compound  space group  case  theory  density of states within about 0.2 eV of the Fermi level [states/eV per atom]
TaSnSe4  C2/m  sheet, 2 layers  r2SCAN  0.404
Ta₃V₂C₅  I4/mmm  (1 1 0) slab, 4.3 Å thin film  PBEsol  0.468